DFT results

V3Co2NiSi3 (P3m1) was studied in DFT-r2SCAN (remark: doubtful: it includes the strain energy of another functional's geometry), where its energy of formation equals -0.28 eV/atom.

Within MACE-MPA-0 (machine-learned potential), bismuth niobate (Cmmm) is found to have a shear modulus (Hill average) of 57.59 GPa, a Young's modulus (Hill average) of 154.1 GPa, a Poisson's ratio (Hill average) of 0.338, a longitudinal speed of sound in a polycrystal of 5.841 km/s, a transverse speed of sound in a polycrystal of 2.892 km/s and an elastic Debye temperature of 394.4 K.

the gold yttrium oxide AuYO2 (P4mm) was studied in rev-vdW-DF2 (remark: doubtful), where its density of states within about 0.2 eV of the Fermi level equals 0.351 states/eV per atom.

Fe5Co2Pd2Ni (Amm2) was studied in DFT-PBEsol, where its density of states within about 0.2 eV of the Fermi level equals 0.844 states/eV per atom, its spin polarisation near the Fermi level equals -63.30 % and its largest spin moment on one atom equals 2.781 μB.

the strontium hafnium lead oxide Sr2HfPbO6 (Fm-3m) was studied in DFT-r2SCAN, where its energy of formation equals -2.80 eV/atom.

HfZrTiN3 (P3m1) was studied in PET-OMat-S (machine-learned potential) (remark: without LO-TO splitting), where its top optical phonon equals 541 cm-1.

La2BiAlO6 (C2/m) was studied in DFT-PBEsol, where its hole mass (harmonic mean over directions) equals 2.041 m_e.

Within DFT-PBE, ScInN2 (P-4m2) (remark: without LO-TO splitting) is found to have a top optical phonon of 572 cm-1.

Within DFT (LDA), Co3Ag intermetallic (P-6m2) (remark: doubtful: it includes the strain energy of another functional's geometry) is found to have an energy of formation of 0.28 eV/atom.

Sr3Hg intermetallic (Fm-3m) was studied in DFT-PBE, where its density equals 4.722 g/cm³, its mean distance to the nearest neighbour equals 3.755 Å, its lattice constant a equals 8.671 Å and its mean distance from the Hg site to its 8 nearest neighbours equals 3.755 Å.

Within TASK, SeTeW (P63mc) (uniaxially strained by +2% along [11-20]) (remark: doubtful) is found to have a mean electron mass of 0.47 m_e.

Hf2SSeTe2 (P3m1) was studied in PBE+D3(BJ), where its volume equals 25.9 Å³/atom.

the magnesium zinc oxide Mg2Zn3O5 (R3m) ((0001) in-plane biaxial strain of +1.6%) was studied in DFT-PBEsol, where its lattice constant a equals 3.278 Å, its lattice constant c equals 38.87 Å, its density equals 4.472 g/cm³, its mean distance to the nearest neighbour equals 1.979 Å, its shortest distance from O to its first shell of neighbours equals 1.976 Å and its longest distance from O to its first shell of neighbours equals 1.993 Å.

D022 tantalum trialuminide (I4/mmm) (uniaxially strained by -1% along [110]) was studied in PET-OMat-S (machine-learned potential), where its energy relative to the unstrained cell equals 1.387 meV/atom and its uniaxial stress, positive in tension equals -2.770 GPa.

the titanium hafnium molybdenum carbide Ti2HfMoC4 (P2/m) was studied in DFT-PBE, where its lattice constant a equals 5.398 Å, its lattice constant b equals 3.122 Å, its lattice constant c equals 5.416 Å, its density equals 8.060 g/cm³, its mean distance to the nearest neighbour equals 2.185 Å and its β of the conventional cell equals 109.2 °.

Within rVV10, cobalt chloride (C2/m) is found to have a shear modulus (Hill average) of 13.65 GPa, a Young's modulus (Hill average) of 35.46 GPa, a largest spin moment on one atom of 2.473 μB and a Poisson's ratio (Hill average) of 0.299. In the lab, CoCl2 (rhombohedral, R-3m) shows an ordered moment of 3.1 μB (for Co, neutron diffraction).

the lithium niobium vanadium oxide LiNbV2O8 (Pmmn) was studied in PBE+U, where its lattice constant a equals 3.677 Å, its lattice constant b equals 8.413 Å and its lattice constant c equals 9.775 Å.

Within DFT-PBE, AsGa7P6 (Imm2) (uniaxially strained by -1% along [100]) (remark: doubtful) is found to have a mean electron mass of 0.09 m_e.

hydrogen fluoride (Cmc21) was studied in rev-vdW-DF2 (remark: doubtful), where its volume equals 8.9 Å³/atom.

the strontium lead titanium oxide Sr2PbTiO6 (P4/mmm) was studied in LAK (remark: doubtful: it includes the strain energy of another functional's geometry), where its energy of formation equals -2.64 eV/atom.

Within optB88-vdW, Al2BN4Y (Pm) is found to have a calculated band gap of 1.99 eV.

Within PET-OMat-S (machine-learned potential), ZrO2 (P42/nmc) (+0.5% uniaxial strain along [110]) is found to have an energy relative to the unstrained cell of 0.334 meV/atom and a uniaxial stress, positive in tension of 1.888 GPa.

Within DFT-PBEsol, the potassium zinc arsenide KZnAs (P63/mmc) is found to have an energy of formation of -0.44 eV/atom.

the lead silicide Pb3Si5 (Amm2) (sheared by +3.6% between the [001] and [010] axes) was studied in DFT-PBEsol, where its density of states within about 0.2 eV of the Fermi level equals 0.269 states/eV per atom, its energy relative to the unstrained cell equals 1.884 meV/atom and its shear stress equals 0.694 GPa.